crystal & symmetry & case & functional & remark & result & observed \\
\hline
PbLa2Se4 (lead lanthanum selenide) & I-42d & - & r²SCAN+rVV10 & - & formation enthalpy -1.87 eV atom⁻¹ & - \\
IrSbS & Pca21 & - & G₀W₀@r²SCAN & - & calculated smallest direct gap from G₀W₀, neglecting the electron–hole interaction 2.16 eV & - \\
LiAsF6·3H2O & P63mc & - & the Bethe-Salpeter equation for an X-ray absorption spectrum (on r²SCAN's bands) & - & σ_abs at the first O K-edge XAS peak (BSE) 3.51 Mb & - \\
Li2Pd2Ge & R-3m & - & r²SCAN, from the Fermi surface & - & directionally averaged Drude plasma energy 6.42 eV & - \\
CaCuN (calcium copper nitride) & P4/mmm & - & r²SCAN+rVV10 & - & atomic volume 15.1 Å³ per atom & - \\
SiP4O12 & Pbcn & - & r2SCAN & - & crystal density 2.60 g cm⁻³; energy relative to the most stable decomposition products 19 meV per atom; cohesion energy 5.40 eV atom⁻¹ & - \\
In2SnSe & I-42d & - & r2SCAN & - & r2SCAN electron-phonon coupling constant λ at a doping of 0.05 holes per atom 0.863; ω_log (r2SCAN, 0.05 holes/atom) 7.6 meV; r2SCAN superconducting transition temperature from anisotropic theory with 0.05 holes per atom 4.6 K; superconducting Tc at 0.05 holes/atom (r2SCAN) 4.4 K & - \\
Ca3BN3 & P4/mmm & - & r2SCAN & - & crystal density 2.82 g cm⁻³; energy relative to the most stable decomposition products -53 meV per atom; cohesion energy 5.10 eV atom⁻¹ & - \\
intermetallic Sc3Rh2Ga9 & Immm & - & phonons alone in PBEsol, at 300 K & - & 300 K mean free path of conduction electrons 6.9 nm & - \\
ZnMnGa4Se8 (zinc manganese gallium selenide) & P-4 & - & HSE06 & - & calculated band-gap energy 2.59 eV & - \\
KNb5Te8 (potassium niobium telluride) & C2/m & - & r²SCAN+rVV10 & - & net magnetization 0.00 μB per atom & - \\
chalcopyrite ZnGeP2 & I-42d & - & Boltzmann equation in the hybrid HSE06 & - & relative coherence contribution to the lattice thermal conductivity at 300 K (BTE, HSE06) 0.45 %; κL,max/κL,min at 300 K (HSE06, BTE) 1.05; lattice thermal conductivity along the least conductive direction at 300 K (BTE, HSE06) 40.09 W/m·K; avg. phonon linewidth/frequency (300 K, BTE, HSE06) 0.73 %; Tr(κph)/3 at 300 K at the HSE06 level 40.7 W/m·K & thermal conductivity = 0.35 W/(cm K) (chalcopyrite, single crystal) \\
Li2SrZn2Si2 (lithium strontium zinc silicide) & C2/m & - & r2SCAN & - & formation enthalpy -0.29 eV atom⁻¹ & - \\
Tl4Ca3O9 (thallium calcium oxide) & Cm & - & r²SCAN0 & - & calculated band-gap energy 2.65 eV & - \\
titanium aluminium carbide 312 MAX phase & - & - & r2SCAN & - & shear modulus G 139 GPa; E-modulus 326 GPa & shear modulus = 124 GPa, Young's modulus = 297 GPa \\
B2 TaW(211) & - & - & r2SCAN & - & surface energy per unit area 3.44 J/m² & - \\
MgHgSn2P4 (magnesium mercury tin phosphide) & I-4 & - & BSE on r²SCAN & - & phosphorus K-edge XANES linear dichroic signal 0.05 Mb; redshift of the first phosphorus K-edge peak from the conduction band onset by the Bethe-Salpeter equation -0.2 eV & - \\
dicopper antimonide & P4/nmm & - & the bands' velocities (r²SCAN, with PBEsol's spin-orbit correction) & - & Drude plasma energy at the r2SCAN level, with any correction for the spin-orbit interaction 6.37 eV & - \\
Na3CuO2 (sodium copper oxide) & Ibam & - & HSE06 & - & calculated smallest valence-to-conduction band separation at the same k-point 2.70 eV & - \\
LiTa3O8 & C2/c & - & r²SCAN+rVV10 & - & bulk modulus 126 GPa & - \\
L12 LaPd3 & Pm-3m & - & isotropic Eliashberg theory in r²SCAN & - & superconducting critical temperature Tc (isotropic Migdal–Eliashberg, r2SCAN, with any spin–orbit coupling correction) 0.0 K & - \\
Ca(SH)Br & P63mc & - & at 0 K, r²SCAN+rVV10 & - & maximum rij^S 2.45 pm/V; maximum clamped electro-optic figure of merit n³r 12.6 pm/V; maximum clamped electro-optic figure of merit n³r/ε (ε along the field) 3.01 pm/V & - \\
CdGa4Sb4Se & R3m & wavelength: 940, thickness: 600, diameter: 5, bias: 1.2, gap: HSE06, bands: hse06, hole mobility: 270 & a photodiode's simulation (drift-diffusion from r²SCAN+rVV10 and HSE06, with an input set by hand) & with an input set by hand & PD bandwidth 91.22 GHz; QE (λ = 940 nm) 86 %; product of 3 dB bandwidth and QE 78.55 GHz; J_sat 28778.4 A/cm² & - \\
Pt8Si2B(11-1) & C2/m & - & r2SCAN & - & surface energy per unit area 1.75 J/m² & - \\
Nb7Fe6 & R-3m & - & r2SCAN & - & atomic volume 15.0 Å³ per atom & - \\
TaBeB (tantalum beryllium boride) & P-6m2 & - & the bands' velocities (r²SCAN, with PBEsol's spin-orbit correction) & - & Drude plasma energy at the r2SCAN level, with any correction for the spin-orbit interaction 1.84 eV & - \\
ScNb2O6 (scandium niobium oxide) & P21/c & - & r2SCAN & - & r2SCAN high-frequency relative permittivity 6.82 & - \\
Cr8Re & I4/mmm & - & r2SCAN & - & net magnetization 0.00 μB per atom & - \\
melilite-type Ba2CdGe2O7 & - & - & HSE06 & - & calculated band-gap energy 4.62 eV & - \\
scandium(III) molybdate & Pbcn & - & HSE06 & - & calculated smallest valence-to-conduction band separation at the same k-point 5.30 eV; calculated band-gap energy (incl. SOC) 5.22 eV; crystal density 3.03 g cm⁻³; energy relative to the most stable decomposition products -120 meV per atom & - \\
intermetallic GdIr & Cmcm & - & r2SCAN & - & crystal density 13.25 g cm⁻³; energy relative to the most stable decomposition products 46 meV per atom; cohesion energy 6.32 eV atom⁻¹; DOS at EF 0.21 per eV per atom & - \\
rock-salt protactinium carbide & - & - & PBEsol & - & bulk modulus 183 GPa & - \\